crystal & space group & case & lab value & functional & remark & result \\
\hline
zincblende niobium mononitride & - & (110) face, thickness t = 10.1 Å & - & PBE & - & average nearest-neighbor distance ⟨d_NN⟩ 2.019 angstrom; z_max − z_min of the slab's atomic positions 8.785 angstrom; minimum distance between any two atoms 1.954 angstrom \\
PdNiGeSi & Pmm2, No. 25 & (110) face, thickness t = 4.6 Å & - & PBEsol & - & density of states within about 0.2 eV of the Fermi energy 0.298 states/eV per atom \\
WMoSi4 & C2/m, No. 12 & - & - & PET-MAD-S 1.6 (machine-learned potential) & without LO-TO splitting & highest Γ-point phonon frequency 435 cm-1 \\
beta-Sn & I41/amd & (100) surface, 5.9 Å film & work function 4.4 eV ((100) face) & LDA & - & work function φ 4.25 eV \\
CoPt & - & (001) surface slab, thickness ≈ 9 Å, indexed as {311} in the underlying cubic cell & - & r²SCAN & - & density of states within about 0.2 eV of the Fermi energy 0.832 states/eV per atom; spin polarization near the Fermi level -70.06 %; largest on-site spin moment 2.198 μB \\
CdCuF4 & I4/mcm & - & - & r²SCAN & doubtful: it includes the strain energy of another functional's geometry & formation energy -2.17 eV per atom \\
ZrSSe & P3m1, No. 156 & freestanding sheet, 2-layer-thick film & - & r²SCAN & - & calculated E_g^dir 1.527 eV \\
MgHg2 & C2/m, No. 12 & (001) face, thickness t = 13.5 Å & - & PBEsol & doubtful: the cells may differ in a second way, such as a distortion that only some of them made, so their differences needn't come from the stated change & surface energy σ 0.67 J/m2 \\
TaTi3Si4 & Pmmm, No. 47 & neutral v(Ti) center (site 3 of 3), 32-site supercell, all Δμ = 0 relative to the elemental phases & - & PBEsol & - & defect formation enthalpy ΔH_f 2.07 eV \\
ScGaO3 & R-3, No. 148 & - & - & PBE & - & calculated largest E_g near the Fermi energy 4.228 eV; calculated highest occupied to lowest unoccupied eigenvalue gap 4.228 eV \\
chromium mononitride & P-6m2, No. 187 & (11-20) face, thickness t = 9.4 Å & - & PBE & - & density of states within about 0.2 eV of the Fermi energy 0.932 states/eV per atom \\
BiSb3SeTe5 & Cm & neutral Te vacancy (site 4 of 5), 30-atom cell, from the pure elements & - & optB88-vdW & doubtful: it includes the strain energy of another functional's geometry & defect formation enthalpy ΔH_f 1.55 eV \\
Ge2N2O & Cmc21 & (010) surface, 8.8 Å film & - & PBE & - & valence band maximum below the vacuum level 6.58 eV \\
B2NP & P3m1, No. 156 & - & - & WC & - & effective mass of electrons 0.41 m₀ \\
Ag2CuAl & Cm, No. 8 & - & - & LDA & doubtful: it includes the strain energy of another functional's geometry & formation energy -0.07 eV per atom \\
hcp Cu & P63/mmc & (0001) surface, 12.6 Å film & Cu (Fm-3m): work function 4.48 eV & PW91 & - & work function φ 4.42 eV \\
NaNbS3 & R3m, No. 160 & - & - & PBE & - & cell length a 6.847 angstrom; c-axis lattice parameter 8.714 angstrom; ρ 2.986 g/cm³; average nearest-neighbor distance ⟨d_NN⟩ 2.441 angstrom; average bond length from Na to its 12 closest atoms 3.486 angstrom \\
W2MoN3 & Amm2, No. 38 & +1% biaxial strain in the (001) plane ({10-10} of the parent hexagonal lattice) & - & PBEsol & - & cell length a 2.890 angstrom; unit-cell edge length b 2.875 angstrom; c-axis lattice parameter 14.70 angstrom \\
CoNiSi2 & Pmn2_1, No. 31 & (100) face, thickness t = 7.8 Å & - & PBEsol & - & average nearest-neighbor distance ⟨d_NN⟩ 2.217 angstrom; z_max − z_min of the slab's atomic positions 6.085 angstrom; minimum distance between any two atoms 2.172 angstrom \\
BiSbSeTe2 & R3m, No. 160 & freestanding sheet, 2-layer-thick film & - & PET-OMAD-S+D3(BJ) (machine-learned potential) & - & cleavage energy 0.78 J/m2 \\
Pb4S3Se & R-3m, No. 166 & (10-10) face, thickness t = 6.2 Å & - & PW91 & - & calculated E_g 0.30 eV \\
CoNiGeSi & Pmc2_1, No. 26 & (110) face, thickness t = 8.4 Å & - & PET-OMat-S (machine-learned potential) & - & surface energy σ 1.40 J/m2 \\
Mo4S4SeTe3 & Pm & neutral Te vacancy (site 3 of 3), 24-atom cell, from the pure elements & - & r²SCAN & doubtful: it includes the strain energy of another functional's geometry & defect formation enthalpy ΔH_f 2.06 eV \\
SnGeO4 & Pmn21 & (100) surface, 7.7 Å film & - & MACE-MPA-0 (machine-learned potential) & - & surface energy σ 1.65 J/m2 \\